Computed values

| Formula | Space group | Method | Largest atom-resolved magnetic moment [Bohr magnetons] | Magnetic polarization J [T] | min(E_non-FM) − EFM [meV per magnetic atom] |
|---|---|---|---|---|---|
| cubic VSiF6 | Fm-3m, #225 | DFT (r2SCAN) | 2.30 | 0.00 | -1 |